We ran r2SCAN meta-GGA on CsLiWO₄ (F4̄3m) and found that its highest hole effective mass in any crystal direction is 3.85 m0, its splitting between the top two valence bands at the VBM is 0.46 eV, its minimum energy separation to the next conduction band for states near the CBM is 0.61 eV and its smallest energy separation to the next band among states near the valence band maximum is 0.00 eV. When KIF₆ (R3̄) is calculated with r2SCAN meta-GGA, the highest hole effective mass in any crystal direction is 9.69 m0, the splitting between the top two valence bands at the VBM is 2.42 eV, the minimum energy separation to the next conduction band for states near the CBM is 0.02 eV and the smallest energy separation to the next band among states near the valence band maximum is 2.27 eV. We ran r2SCAN meta-GGA on TlIF₄ (P4/m) and found that its highest hole effective mass in any crystal direction is 38.28 m0, its splitting between the top two valence bands at the VBM is 2.26 eV, its minimum energy separation to the next conduction band for states near the CBM is 0.00 eV and its smallest energy separation to the next band among states near the valence band maximum is 1.29 eV. We ran r2SCAN+rVV10 on YInF₆ (P6̄) and found that its highest hole effective mass in any crystal direction is 11.43 m0, its splitting between the top two valence bands at the VBM is 0.26 eV, its minimum energy separation to the next conduction band for states near the CBM is 3.69 eV, its smallest energy separation to the next band among states near the valence band maximum is 0.05 eV, its splitting between the spin-up and spin-down conduction band minima is 0.00 eV and its depth of the highest opposite-spin valence state below the valence band maximum is 0.00 eV. We ran r2SCAN+rVV10 on quartz-type GaAsO₄ and found that its highest hole effective mass in any crystal direction is 14.66 m0, its splitting between the top two valence bands at the VBM is 0.02 eV, its minimum energy separation to the next conduction band for states near the CBM is 1.36 eV, its smallest energy separation to the next band among states near the valence band maximum is 0.00 eV, its splitting between the spin-up and spin-down conduction band minima is 0.00 eV and its depth of the highest opposite-spin valence state below the valence band maximum is 0.00 eV. When InSnF₇ (P2₁) is calculated with r2SCAN+rVV10 (remark: or more), the highest hole effective mass in any crystal direction is 50 m0. When NaYCdF₆ (P3) is calculated with r2SCAN+rVV10, the highest hole effective mass in any crystal direction is 17.47 m0, the splitting between the top two valence bands at the VBM is 0.02 eV, the minimum energy separation to the next conduction band for states near the CBM is 3.07 eV, the smallest energy separation to the next band among states near the valence band maximum is 0.00 eV, the splitting between the spin-up and spin-down conduction band minima is 0.00 eV and the depth of the highest opposite-spin valence state below the valence band maximum is 0.00 eV. When vacancy-ordered double perovskite Cs₂SnCl₆ is calculated with r2SCAN+rVV10, the highest hole effective mass in any crystal direction is 2.47 m0, the splitting between the top two valence bands at the VBM is 0.00 eV, the minimum energy separation to the next conduction band for states near the CBM is 3.84 eV and the smallest energy separation to the next band among states near the valence band maximum is 0.00 eV. When LiInO₂ (I4₁/amd) is calculated with r2SCAN+rVV10, the highest hole effective mass in any crystal direction is 43.92 m0, the splitting between the top two valence bands at the VBM is 0.14 eV, the minimum energy separation to the next conduction band for states near the CBM is 3.34 eV, the smallest energy separation to the next band among states near the valence band maximum is 0.00 eV, the splitting between the spin-up and spin-down conduction band minima is 0.00 eV and the depth of the highest opposite-spin valence state below the valence band maximum is 0.00 eV. When AlAsO4 (Cmmm) is calculated with r2SCAN+rVV10, the highest hole effective mass in any crystal direction is 1.79 m0, the splitting between the top two valence bands at the VBM is 0.77 eV, the minimum energy separation to the next conduction band for states near the CBM is 3.50 eV and the smallest energy separation to the next band among states near the valence band maximum is 0.72 eV. When Sr₂HgBr₆ (R3̄) is calculated with r2SCAN meta-GGA, the highest hole effective mass in any crystal direction is 7.43 m0, the splitting between the top two valence bands at the VBM is 0.07 eV, the minimum energy separation to the next conduction band for states near the CBM is 3.10 eV, the smallest energy separation to the next band among states near the valence band maximum is 0.00 eV, the splitting between the spin-up and spin-down conduction band minima is 0.00 eV and the depth of the highest opposite-spin valence state below the valence band maximum is 0.00 eV. When Be₃Ga₇AlI₁₆ (P1) is calculated with r2SCAN+rVV10, the highest hole effective mass in any crystal direction is 12.98 m0, the splitting between the top two valence bands at the VBM is 0.21 eV, the minimum energy separation to the next conduction band for states near the CBM is 0.04 eV, the smallest energy separation to the next band among states near the valence band maximum is 0.13 eV, the splitting between the spin-up and spin-down conduction band minima is 0.00 eV and the depth of the highest opposite-spin valence state below the valence band maximum is 0.00 eV.